Simulation summary

[SevenNet-0 (machine-learned potential)] Y2ScGe2 [P4/mbm], (100) surface, 10.9 Å film: surface energy γ = 1.16 J/m2
[r2SCAN+rVV10] InLa₃Ru(101̄0) slab [P6₃/mmc], 6.5 Å thick: surface energy γ = 0.82 J/m2
[HSE] Br₄CaTl₂(100) slab [C2/m], 18.3 Å thick: surface energy γ = 0.07 J/m2
[SCAN] HgMgS₃Zn(010) slab [Imm2], 8.0 Å thick (remark: doubtful: it includes the strain energy of another functional's geometry): surface energy γ = 0.46 J/m2
[HSE] La₃NiPt₃(100) slab [Imm2], 4.0 Å thick (remark: doubtful: it includes the strain energy of another functional's geometry): surface energy γ = 1.02 J/m2
[r²SCAN] BaO₆PdSb(112̄0) slab [P312], 7.9 Å thick: surface energy γ = 1.13 J/m2
[PET-OMat-S (machine-learned potential)] Cl₆HgK₂Mn(110) slab [P1̄], 14.4 Å thick (remark: not the ground state): surface energy γ = -0.07 J/m2
[SOGGA] Ru2PtNi [R3m], (11-20) surface, 4.0 Å film (remark: doubtful: it includes the strain energy of another functional's geometry): surface energy γ = 2.98 J/m2
[MACE-MPA-0 (machine-learned potential)] Al₂As₂GaP(010) slab [Imm2], 5.9 Å thick: surface energy γ = 0.67 J/m2
[GGA-PBEsol] GaInPd₂(101̄0) slab [P6₃/mmc], 10.8 Å thick: surface energy γ = 1.71 J/m2
[N12] Ni₈SbSn₂(001) slab [Immm], 10.9 Å thick (remark: doubtful: it includes the strain energy of another functional's geometry): surface energy γ = 1.92 J/m2
[MACE-MPA-0 (machine-learned potential)] CsCl-type ErZn(110) slab, 7.4 Å thick: surface energy γ = 1.02 J/m2
[r²SCAN] AsGaIn₂Sb₂(100) slab [I4̄m2], 6.6 Å thick: surface energy γ = 0.54 J/m2
[PET-MAD-S 1.6 (machine-learned potential)] AuSe₅Y₆(010) slab [C2/m], 6.1 Å thick: surface energy γ = 0.86 J/m2
[DFT-LDA] SnTi₃(100) slab [I4/mmm], 4.0 Å thick (remark: doubtful: it includes the strain energy of another functional's geometry): surface energy γ = 1.88 J/m2
[PET-OMat-S (machine-learned potential)] FeGe₂Nb(100) slab [P4/nmm], 5.4 Å thick: surface energy γ = 1.76 J/m2
[DFT-LDA] NiTi₂(100) slab [I4/mcm], 11.9 Å thick (remark: doubtful: it includes the strain energy of another functional's geometry): surface energy γ = 2.40 J/m2
[r²SCAN] Ag₃SiTe₄(110) slab [Pmn2₁], 11.3 Å thick: surface energy γ = 0.17 J/m2
[HISS] strontium tellurate(100) slab [Pbcn], 8.4 Å thick (remark: doubtful: it includes the strain energy of another functional's geometry): surface energy γ = 0.97 J/m2
[HSE12] IrLi₂Si₃(101̄0) slab [P6₃/mmc], 4.3 Å thick (remark: doubtful: it includes the strain energy of another functional's geometry): surface energy γ = 0.99 J/m2
[r²SCAN] AsPd₂Te(112̄0) slab [P6̄m2], 7.9 Å thick: surface energy γ = 0.54 J/m2
[HSE12s] KCdBiCl6 [P312], (11-20) surface, 6.9 Å film (remark: doubtful: it includes the strain energy of another functional's geometry): surface energy γ = 0.15 J/m2
[GGA-PBEsol] Au₄Lu(110) slab [I4/m], 14.1 Å thick: surface energy γ = 1.38 J/m2
[r2SCAN+rVV10] CuTiZr(100) slab [P4/nmm], 7.6 Å thick: surface energy γ = 2.34 J/m2
[GGA-PBEsol] Ca₄GeS₅(100) slab [I4], 17.7 Å thick: surface energy γ = 0.59 J/m2
[GGA-PBEsol] Al₂IrMg₄Pt(112̄0) slab [P6̄m2], 6.5 Å thick: surface energy γ = 1.38 J/m2
[GGA-PBEsol] AlCu₂Ta(110) slab [P4/mmm], 10.1 Å thick: surface energy γ = 2.03 J/m2
[GGA-PBEsol] MoTaW₂(010) slab [Imm2], 6.7 Å thick: surface energy γ = 3.42 J/m2
[HSE] BPd₂(110) slab [Pnnm], 6.9 Å thick (remark: doubtful: it includes the strain energy of another functional's geometry): surface energy γ = 1.36 J/m2
[DFT-LDA] N₂Sc₄Se₃(010) slab [C2/m], 3.7 Å thick (remark: doubtful: it includes the strain energy of another functional's geometry): surface energy γ = 0.93 J/m2
[PET-OMat-S (machine-learned potential)] CuTa₂W(110) slab [P4/mmm], 4.6 Å thick: surface energy γ = 2.35 J/m2
[MACE-MPA-0 (machine-learned potential)] Pd2NiAu [P4/mmm], (110) surface, 5.9 Å film: surface energy γ = 1.46 J/m2